- monoclinic HfO<sub>2</sub> [#14], Ba<sub>Hf</sub>-C<sub>O</sub> associate, charge +2, at a 3-fold site of O, C1 symmetry, local vibrational mode: the 3rd highest of 3: r2SCAN (remark: its lab check passed, but had no case like this; the structure may be metastable in r2SCAN; may lie within the host's longitudinal optical band) isotope shift of the harmonic wavenumber (¹³C in place of ¹²C at the defect's C) -4.4 cm-1
- 4H-SiC, O<sub>i</sub>-O<sub>i</sub> associate, 4H polytype, charge 0, Cs symmetry, local vibrational mode: the highest of 4: r2SCAN isotope shift of the harmonic wavenumber (¹⁸O in place of ¹⁶O at both of the defect's O) -27.3 cm-1, isotope shift of the harmonic wavenumber (¹³C in place of ¹²C at a C 1.39 Å from the defect's O) -23.3 cm-1
- diamond cubic Si [#227], H<sub>i</sub>-O<sub>i</sub> associate, charge -1, Cs symmetry, local vibrational mode: the highest of 5, mainly a stretch of Si-H: r2SCAN isotope shift of the harmonic wavenumber (D in place of the defect's H) -391.8 cm-1, harmonic H/D wavenumber ratio (D in place of the defect's H) 1.397, isotope shift of the harmonic wavenumber (³⁰Si in place of ²⁸Si at a Si 1.63 Å from the defect's H) -1.0 cm-1
- hexagonal GaN, P<sub>N</sub>-H<sub>i</sub> associate, charge -1, Cs symmetry, local vibrational mode: the 3rd highest of 3: r2SCAN isotope shift of the harmonic wavenumber (D in place of the defect's H) -318.9 cm-1, harmonic H/D wavenumber ratio (D in place of the defect's H) 1.353
- α-quartz SiO<sub>2</sub> [#154], S<sub>O</sub>-H<sub>i</sub> associate, charge -1, C1 symmetry, local vibrational mode: the only one, mainly a stretch of Si-H: r2SCAN isotope shift of the harmonic wavenumber (D in place of the defect's H) -632.6 cm-1, harmonic H/D wavenumber ratio (D in place of the defect's H) 1.395, isotope shift of the harmonic wavenumber (³⁰Si in place of ²⁸Si at a Si 1.48 Å from the defect's H) -1.7 cm-1